Calculated properties

Sr2CaMoO6 [#12]
functional: HISS
mean electron effective mass: 1.00 m_e